Simulation summary

Compound  Case  Functional  Remark  ε_vert(-2→-3) − E_VBM(Si0.75Ge0.25) [eV]  Reorganisation energy released in charge state -3 after vertical charge transition from -2 [eV]  ε_vert(-3→-2) − E_VBM(Si0.75Ge0.25) [eV]  Reorganisation energy released in charge state -2 after vertical charge transition from -3 [eV]  ΔQ between the relaxed geometries of charge states -2 and -3 [amu^½ Å]
V_Si defect in the near-interface region of SiO2-on-Si0.75Ge0.25(110) with Si0.75Ge0.25 pseudomorphically strained to Si  6.7 Å into the Si0.75Ge0.25 from interface 1, at a site bonded to 2 Ge + 2 Si  HSE06  one site in one model; one charge is only metastable; this method missed its lab check  1.44  0.16  1.16  0.12  3.4